Computed values

* amorphous InGaZnO4 of low density (5.53 g/cm³), O atom (neighbours Ga at 1.87 Å (which has 4 O), Zn at 2.02 Å (4 O), Zn at 2.05 Å (4 O), Ga at 2.13 Å (4 O); 2.53 Å from the defect) at an O vacancy holding two H (charge 0; as two H on metals; the missing O was bonded to 2 In, 1 Ga and 1 Zn; nearest metals Ga at 1.7 Å, Zn at 2.1 Å, In at 2.5 Å, In at 2.8 Å and Ga at 2.9 Å): r2SCAN ΔSCF (remark: not checked against measurements; a learned potential made the glass) EB(O 1s) − ⟨EB(O 1s, defect-free film)⟩ 0.12 eV